Simulation summary

ordered Mg0.25Cd0.25Zn0.5O in Pmm2, orthorhombic / DFT-PBEsol / ΔE_f: -1.66 eV per atom
CuLi3I4 in Amm2, orthorhombic / PET-OMat-S (machine-learned potential) / B_0: 19 GPa
TaNbSe in Imma / HSE06+D3(BJ) (remark: doubtful: it includes the strain energy of another functional's geometry) / ΔE_f: -0.60 eV per atom
YGaCO in P63mc / SevenNet-l3i5 (machine-learned potential) / Voigt–Reuss–Hill shear modulus: 71.83 GPa / isotropic Young's modulus in the Voigt–Reuss–Hill (VRH) scheme: 186.7 GPa / c11: 252.9 GPa / c12: 110.1 GPa / c13: 105.7 GPa / c33: 246.9 GPa
In3PAsSb in P3m1 / PET-OMat-S (machine-learned potential) / lowest zone-center optical phonon frequency (negative if imaginary): 30.27 cm⁻¹
Sb3NbO7 in C2221, orthorhombic / MN12-SX / calculated bandgap energy: 2.09 eV
iron(III) sulfide in P21/m, monoclinic / PET-OMat-S (machine-learned potential) / B_0: 69 GPa
Y3O4Br in P4/mmm, tetragonal / DFT (LDA) / volume: 16.0 Å³ per atom
BiLa2As in P4/mmm, tetragonal / r²SCAN-L / volume: 33.2 Å³ per atom
CdGaInO4 in R3m, rhombohedral, on the lattice of InGaZnO4 / DFT (LDA) / reciprocal of the direction-averaged inverse hole effective mass: 1.162 m₀
Ni12Pd3Mn in P4/mmm, tetragonal / optB88-vdW / net magnetic moment μ: 0.74 Bohr magnetons per atom
ordered Al0.6Ga0.4P0.4As0.6 in Cm, monoclinic / DFT-HSE06 / calculated smallest valence-to-conduction band gap at the same k-point: 2.617 eV